Computed values

- (1 1 0)-oriented MnW2Ti surface [F-43m, cubic], 6.5 Å thick: DFT-PBEsol density of electronic states g(E) within roughly 0.2 eV on either side of the Fermi level 1.174 states/eV per atom, spin polarization ratio near the Fermi energy -0.37 %, maximum site-projected spin moment 2.166 Bohr magnetons
- Zr2IrPtSi2 [Pmn21], (100) surface, 5.8 Å film: DFT-r2SCAN density of electronic states g(E) within roughly 0.2 eV on either side of the Fermi level 0.758 states/eV per atom
- (0 0 1)-oriented AlW surface [P4/nmm, tetragonal], 11.6 Å thick: SOGGA density of electronic states g(E) within roughly 0.2 eV on either side of the Fermi level 0.215 states/eV per atom
- (11-20)-oriented YLaAsSb surface [R3m, rhombohedral], 6.5 Å thick: DFT-PBEsol density of electronic states g(E) within roughly 0.2 eV on either side of the Fermi level 0.464 states/eV per atom
- (1 1 0)-oriented GaCu2Zr surface [Fm-3m, cubic], 4.3 Å thick: DFT-r2SCAN density of electronic states g(E) within roughly 0.2 eV on either side of the Fermi level 0.768 states/eV per atom
- (1 1 0)-oriented Al3Rh2Nb surface [P4/mmm, tetragonal], 8.3 Å thick: DFT-r2SCAN density of electronic states g(E) within roughly 0.2 eV on either side of the Fermi level 0.609 states/eV per atom
- VCoGe [Pnma], (100) surface, 6.0 Å film: DFT-PBEsol density of electronic states g(E) within roughly 0.2 eV on either side of the Fermi level 0.848 states/eV per atom
- (1 0 0)-oriented MnZrGe2 surface [P4/nmm, tetragonal], 11.2 Å thick: DFT (LDA) density of electronic states g(E) within roughly 0.2 eV on either side of the Fermi level 0.707 states/eV per atom, maximum site-projected spin moment 3.701 Bohr magnetons
- (1 0 0)-oriented MgCaSb surface [I4/mmm, tetragonal], 6.6 Å thick: DFT-r2SCAN density of electronic states g(E) within roughly 0.2 eV on either side of the Fermi level 0.392 states/eV per atom
- In2La6Sb [P-62m, hexagonal]: DFT-PBEsol density of electronic states g(E) within roughly 0.2 eV on either side of the Fermi level 1.230 states/eV per atom, shear modulus (VRH average) 10.31 GPa, VRH Young's modulus 28.72 GPa, second-order elastic constant C11 67.90 GPa, second-order elastic constant C12 38.07 GPa, second-order elastic constant C13 42.35 GPa
- (10-10)-oriented Cu5Au surface [P-62m, hexagonal], 11.7 Å thick: DFT-PBEsol density of electronic states g(E) within roughly 0.2 eV on either side of the Fermi level 0.293 states/eV per atom
- AuWTa, film, in (100) orientation,, ~8 Å thick: DFT-HSE06 density of electronic states g(E) within roughly 0.2 eV on either side of the Fermi level 0.505 states/eV per atom